DFT results

Formula	Theory	Remark	Interface dipole [eV]
WTeSe on Bi2Se3	r2SCAN+rVV10	unreliable, as it has next to no gap	-0.10
P63/mcm Zr5Al3C(0001) on Fm-3m Na2Se(111)	r2SCAN+rVV10	-	1.20
orthorhombic Pd7Se4 (100)/stannite Ag2ZnSnS4 (103) interface	r2SCAN+rVV10	-	-0.12
tetragonal Mo5Si3 (100)/SiO2 (001) (I-42d) interface	r2SCAN+rVV10	-	-1.01
monoclinic Lu2SiO5 (11-1)/cubic InSb (111)A interface	r2SCAN+rVV10	-	-1.02
Cmcm Pd3Te2(010) on Pa-3 RuS2(100)	r2SCAN+rVV10	-	0.18
rhombohedral BaTiO3 (11-20)/monoclinic AlGa3N4 (010) [wurtzite (11-20)] interface	r2SCAN+rVV10	-	-1.19
hexagonal Ru (10-11)/hexagonal SrTa4O11 (10-12) interface	r2SCAN+rVV10	-	0.65
Bi2Te2S on MoSe2	r2SCAN+rVV10	-	0.001
ferroelectric orthorhombic ZrO2 (100)/cubic Sc4C3 (100) interface	r2SCAN+rVV10	-	1.55
tetragonal NbP (001)/hexagonal BaNiO3 (11-20) interface	r2SCAN+rVV10	-	0.28
Bi2Te2S/GeBi2Te4 heterobilayer	r2SCAN+rVV10	-	0.029
cubic HfO2 (111)/cubic InSb (111)A interface	r2SCAN+rVV10	-	-0.48
C2/m Ni3Sn4(100) on Fm-3m MgS(100)	r2SCAN+rVV10	-	1.03
P41212 TeO2(101) on P3121 GaAsO4(0001)	r2SCAN+rVV10	-	-1.30
C2/m BiS2(10-1) on I-42d MgSiAs2(001)	r2SCAN+rVV10	-	0.16